Computed values

We ran PBEsol on ScAlIn2O6 in R3, no. 146 and found that its energy relative to the composition-weighted average of ScInO3 and AlInO3 in their R3c forms is 6.685 meV/atom.